Compound  Space group  Case  Method  Remark  Result
Mg2CdO3  P-3m1  (10-10) surface, 5.3 Å film  revPBE  -  calculated band gap 0.0 eV
GaNbC₂(10-10)  #186  thickness t = 5.9 Å  PBE  -  specific surface energy 1.6 J m-2
Cd₂Zn₂Se₃Te  #25  Sb_Se (site 2 of 2), 1 out of 12  BLYP  doubtful  cell spin magnetic moment 0.085 Bohr magnetons; largest single-site spin moment (m_max) 0.033 Bohr magnetons
MgCd2Se3  P21  In substituting for Mg, 1 in 4  r2SCAN  -  substitution energy E_sub 2.5 eV
Si2CGe  Pmn21  -  PET-MAD-S 1.6 (machine-learned potential)  -  formation energy per atom 0.2 eV/atom
Fe₃Ni₂  #12  -  PET-OMat-S (machine-learned potential)  -  formation energy per atom 0.0 eV/atom
Zn2SSe  R3m  (11-20) surface, 5.9 Å film  WC  -  CBM depth below vacuum 3.8 eV
Mg₃CdZn₂O₆  #156  N_O (site 4 of 6), 1 out of 18  revPBE  doubtful  cell spin magnetic moment 0.332 Bohr magnetons; largest single-site spin moment (m_max) 0.159 Bohr magnetons
Nb₂CN  #156  -  PBE  -  atomic volume 14 Å³/atom
ThB₆(311)  #221  thickness t = 4.9 Å  r2SCAN  -  mean NN distance 1.812 Å; vertical distance between the film's topmost and bottommost nuclei 4.775 Å; shortest interatomic distance 1.612 Å
AgCoAl(110)  #107  thickness t = 12.2 Å  PBEsol  -  mean density of states in a window of roughly ±0.2 eV centred on EF 0.667 states/eV per atom
Au  -  thin film exposing the (111) face, approximately 12 Å thick, with Fe on the outermost Au sites  AM05  -  calculated band gap 0.0 eV